DFT results

Compound  Case  Functional  Remark  Result
H interstitial close to the Ge(110)/GeO2 interface  5.6 Å deep in the amorphous GeO2 measured from interface #2, number of O bonds 1 for charge +1 e and 1 for charge -1 e  HSE06  one site in one model; its rebonding leaves an atom further out short of a bond; the H stays a proton, with its electrons on the stack's own atoms; this method missed its lab check  A_iso(73Ge) of the atom with the highest spin population, q = 0 -205.2 MHz
(V_O + 2H) defect near the interface of HfO2 with the Ge(001) substrate  d = 0.4 Å from interface 1 (upper Ge(001)/a-HfO2 interface) into amorphous HfO2  HSE06  one site in one model; this method missed its lab check  A_iso(73Ge) of the atom with the highest spin population, q = +1 -200.8 MHz